Calculated properties

We ran DFT-r2SCAN on CaLu$_2$O$_4$ (space group Cmcm) (for T = 600 K) and found that its lattice thermal conductivity is 3.4 W/(m K), its isotopically pure lattice thermal conductivity is 3.4 W/(m K), its lattice thermal conductivity in 100 nm grains is 2.9 W/(m K), its lattice thermal diffusivity is 1.1 mm²/s, its isochoric heat capacity is 2.95 MJ/(m³ K) and its heat capacity weighted anharmonic linewidth percent of frequency is 5.0.
When Ca$_3$SnH$_2$ (space group Cmcm) (for T = 600 K) is calculated with DFT-r2SCAN, the lattice thermal conductivity (a) is 1.1 W/(m K), the lattice thermal conductivity (b) is 0.91 W/(m K) and the lattice thermal conductivity (c) is 1.8 W/(m K).
When lutetium chromite (LuCrO$_3$) (space group Pnma) (for T = 600 K) is calculated with r2SCAN+U, the lattice thermal conductivity (a) is 4.0 W/(m K), the lattice thermal conductivity (b) is 3.6 W/(m K) and the lattice thermal conductivity (c) is 3.8 W/(m K).
When Y$_4$O$_4$S$_3$ (space group Amm2) (for T = 300 K) is calculated with DFT-r2SCAN, the lattice thermal conductivity (a) is 7.7 W/(m K), the lattice thermal conductivity (b) is 9.5 W/(m K) and the lattice thermal conductivity (c) is 3.8 W/(m K).